Calculations on chalcopyrite silver indium diselenide (#122) with r2SCANh yield a calculated smallest direct gap of 0.922 eV. In the lab, AgInSe2 (I-42d) shows a band gap of 1.23 eV (approximate). Calculations on HfPtO<sub>4</sub> (#109) with HSEsol yield a calculated smallest direct gap of 2.867 eV, a hole mass (harmonic mean over directions) of 1.504 m_e, a shear modulus (Hill average) of 95.05 GPa, a Young's modulus (Hill average) of 254.4 GPa, an elastic constant C11 of 508.5 GPa and an elastic constant C12 of 24.59 GPa.